Computed values

## RhTa6Sb (P-4m2), 2 + 2 superlattice
r2SCAN+SOC results
remark: doubtful: it includes the strain energy of another functional's geometry
formation enthalpy: -0.22 eV/atom

## Ca2Ba2SeSTe2 (P-1), 2 + 2 superlattice
PET-OMAD-S (machine-learned potential) results
formation enthalpy: -1.86 eV/atom

## CoNbSi (F-43m)
RPA@r2SCAN results
formation enthalpy: -0.54 eV/atom

## GaAu2 (Pnma)
OFR2 results
remark: doubtful: it includes the strain energy of another functional's geometry
formation enthalpy: -0.12 eV/atom

## VTa2 (P4/mmm)
MS-B86bl results
remark: doubtful: it includes the strain energy of another functional's geometry
formation enthalpy: 0.02 eV/atom

## Ba4SeSTe2 (Pmm2)
DFT (LDA) results
remark: doubtful: it includes the strain energy of another functional's geometry
formation enthalpy: -2.06 eV/atom

## Gd2B3C2 (Cmmm)
DFT-HSE06 results
remark: doubtful: it includes the strain energy of another functional's geometry
formation enthalpy: -0.49 eV/atom

## GaPtLaN (P4/nmm)
PET-OMat-S (machine-learned potential) results
formation enthalpy: -1.02 eV/atom

## Cu3Li (I4/mmm)
r2SCAN+SOC results
formation enthalpy: 0.00 eV/atom

## TaNb2Ge2 (P4/mbm)
DFT-r2SCAN results
formation enthalpy: -0.46 eV/atom

## SnY2Ge (C2/m), 4 + 4 superlattice
DFT (LDA) results
remark: doubtful: it includes the strain energy of another functional's geometry
formation enthalpy: -0.88 eV/atom

## GaInHf4C2 (R-3m), 1 + 1 superlattice
DFT-PBEsol results
formation enthalpy: -0.77 eV/atom

## ZrHfCN (P-3m1), 4 + 4 superlattice
PET-OMat-S (machine-learned potential) results
formation enthalpy: -1.36 eV/atom

## Ga4P2SbAs (Pm), 2 + 2 superlattice
DFT-r2SCAN results
formation enthalpy: -0.37 eV/atom

## AlCo2ZrY (Imm2)
TM results
remark: doubtful: it includes the strain energy of another functional's geometry
formation enthalpy: -0.33 eV/atom

## CuSrP (P-6m2)
DFT-r2SCAN results
formation enthalpy: -0.94 eV/atom

## CrHfZrSe (Amm2), 1 + 1 superlattice
DFT-PBEsol results
formation enthalpy: -0.38 eV/atom

## CuPtAl3 (P2/m), 1 + 1 superlattice
r2SCAN+SOC results
remark: doubtful: it includes the strain energy of another functional's geometry
formation enthalpy: -0.65 eV/atom

## TiZrNb2Si4 (Pm)
DFT (LDA) results
remark: doubtful: it includes the strain energy of another functional's geometry
formation enthalpy: -0.76 eV/atom

## Hf4S2Se5Te (P3m1)
DFT (LDA) results
remark: doubtful: it includes the strain energy of another functional's geometry
formation enthalpy: -1.40 eV/atom

## SnIr2Zr (Cmcm)
DFT-r2SCAN results
formation enthalpy: -0.64 eV/atom

## Zn4Ga2MgAl (C2/m), 2 + 2 superlattice
DFT-PBEsol results
formation enthalpy: 0.01 eV/atom

## SrYLuH8 (Pmm2), 2 + 2 superlattice
PET-OMAD-S (machine-learned potential) results
formation enthalpy: -0.37 eV/atom

## Zr4CuAs (P4/mcc)
PET-OMat-S (machine-learned potential) results
formation enthalpy: -0.48 eV/atom

## RuNb5Ge2 (P-4m2)
vdW-DF-cx results
remark: doubtful: it includes the strain energy of another functional's geometry
formation enthalpy: -0.40 eV/atom

## TaNbWAl (P4/mmm), 4 + 4 superlattice
PET-MAD-S 1.6 (machine-learned potential) results
formation enthalpy: -0.14 eV/atom

## Pd2Li (Fd-3m)
DFT-HSE06 results
remark: doubtful: it includes the strain energy of another functional's geometry
formation enthalpy: -0.29 eV/atom

## cubic BaSnO3 (Pm-3m)
r2SCAN+rVV10 results
formation enthalpy: -2.56 eV/atom

## A15 Mo3Al (Pm-3n)
DFT-r2SCAN results
formation enthalpy: -0.26 eV/atom

## PtPdZrGe2 (I-4m2)
DFT-r2SCAN results
formation enthalpy: -0.59 eV/atom

## GeSnC (I41md)
MACE-MPA-0 (machine-learned potential) results
formation enthalpy: 0.61 eV/atom

## InAgSTe (R3m)
MACE-MPA-0 (machine-learned potential) results
formation enthalpy: -0.26 eV/atom